cubic copper (Fm$\bar{3}$m), substitutional W-Cl pair (both on Cu sites), 108-site cell, d$_{pair}$ = 2.47 Å, site-to-site distance 2.53 Å, 4 host neighbors in common; r2SCAN meta-GGA (remark: this method missed its lab check on indium's pairs in Cu and Ag); binding energy (positive if they attract) -0.080 eV